Calculated properties

## Ti_3 cluster on monolayer MoTe2, most stable of the structures adsorbed flat
r²SCAN+rVV10 results
shortest Ti-Ti distance within the cluster: 2.64 Å
shortest distance to a surface Te atom: 2.58 Å
net Bader charge on the cluster: 2.09 e
net Hirshfeld spin moment on the cluster: 0.0 μB
adhesion energy against the free cluster frozen in this shape (positive if bound): 4.60 eV

## Ti_n cluster (n = 4) on silylated α-cristobalite SiO2(101) (OSiMe3 coverage 2.4 nm⁻², OH coverage 2.4 nm⁻²), most stable of the structures adsorbed flat
r²SCAN+rVV10 results
remark: may include a change of the surface itself; a lower flat form between the capping groups may have been missed; the flat form may be barely stable, or a saddle
shortest Ti-Ti distance within the cluster: 2.30 Å
shortest distance to a surface H atom: 2.04 Å
net Bader charge on the cluster: 0.34 e
net Hirshfeld spin moment on the cluster: 2.0 μB
adhesion energy against the free cluster frozen in this shape (positive if bound): 0.84 eV